First-principles data

At the DFT (r2SCAN) level, the (Mg_{Ga}–S_{As}) defect complex in GaAs (charge state 0) (remark: such values missed their lab check; one k-point can split like atoms by about 0.3 eV) shows an initial-state As 3d core-level binding-energy shift relative to the perfect crystal, averaged over 3 atoms 3.2 Å from the defect center of -0.52 eV, an initial-state As 3d core-level binding-energy shift relative to the perfect crystal, averaged over 5 atoms 4.1 Å from the defect center of 0.08 eV and an initial-state As 3d core-level binding-energy shift relative to the perfect crystal, averaged over 3 atoms 4.9 Å from the defect center of 0.10 eV.
According to DFT (r2SCAN), the (As_{B}–As_{B}) defect complex in zinc blende BAs (charge state 0) (remark: such values missed their lab check; one k-point can split like atoms by about 0.3 eV) has an initial-state As 3d core-level binding-energy shift relative to the perfect crystal (single atom 1.3 Å from the defect center, lower value of the 2 inequivalent sites at that distance) of 0.04 eV, an As 3d BE shift vs. defect-free bulk in the initial-state approximation (single atom 1.3 Å from the defect centre, higher-valued of 2 environments at this distance) of 0.16 eV, a ΔE_B(As 3d) w.r.t. perfect bulk (initial-state approx., 1 atom, 2.1 Å from defect center) of -0.84 eV, an initial-state As 3d core-level binding-energy shift relative to the perfect crystal, averaged over 4 atoms 2.9 Å from the defect center of 0.21 eV, a ΔE_B(As 3d) w.r.t. perfect bulk (initial-state approx., 1 atom, 3.5 Å from defect center) of 0.18 eV and a ΔE_B(As 3d) w.r.t. perfect bulk (initial-state approx., 1 atom, 3.6 Å from defect center) of -0.14 eV.